First-principles data

## Sr2RuSnO6 (strontium ruthenium tin oxide) [P4/mmm]
DFT-PBE results
cell volume per atom: 13.2 Å³/atom

## CoNiSi4 [P4/nmm]
GFN1-xTB (tight binding) results
cell volume per atom: 14.3 Å³/atom

## ordered W0.75Mo0.25Te2 [Pm], at 2 GPa
PBE+D3(BJ) results
cell volume per atom: 23.7 Å³/atom

## ordered MnP0.5As0.5 [Pmn21], ε_biax = +1.5% in the (001) plane
MACE-MPA-0 (machine-learned potential) results
cell volume per atom: 13.2 Å³/atom

## Fe2PtNi5 [Pmmm], -2% biaxial strain in the (001) plane
EAM (force field) results
cell volume per atom: 11.2 Å³/atom

## Fe-Co-Mn compound Fe3Co2Mn [P-3m1]
PET-OMat-S (machine-learned potential) results
cell volume per atom: 11.2 Å³/atom

## BaSrV2S6 (barium strontium vanadium sulfide) [P-6m2]
SevenNet-l3i5 (machine-learned potential) results
cell volume per atom: 21.8 Å³/atom

## Ta-Ti-Nb-Cu compound TaTiNb2Cu4 [P4mm], at 8 GPa
DFT-PBEsol results
cell volume per atom: 14.0 Å³/atom

## Sr2SnZrO6 (strontium tin zirconium oxide) [P4/mmm], at 12 GPa
DFT-PBEsol results
cell volume per atom: 12.8 Å³/atom

## Nb3RuN4 (niobium ruthenium nitride) [P3m1]
DFT-PBEsol results
cell volume per atom: 10.5 Å³/atom

## Ti3C2Ge [P63/mmc], at 3 GPa
r2SCAN+D3(BJ) results
cell volume per atom: 11.9 Å³/atom

## SrPdZnGe2 [I-4m2], +3% uniaxial strain along [100]
DFT-PBE results
cell volume per atom: 20.7 Å³/atom

## GeSb2S4 [R3m], -0.5% strain applied along the [0001] axis
DFT (LDA) results
cell volume per atom: 21.5 Å³/atom

## Ni-Al compound Ni3Al4 [C2/m], ε_biax = +1.2% in the (100) plane
EAM (force field) results
cell volume per atom: 14.1 Å³/atom

## InAg7O4 (indium silver oxide) [C2/m]
MACE-MPA-0 (machine-learned potential) results
cell volume per atom: 19.0 Å³/atom

## SnGeSi [Pmm2]
PET-OMAD-S (machine-learned potential) results
cell volume per atom: 25.4 Å³/atom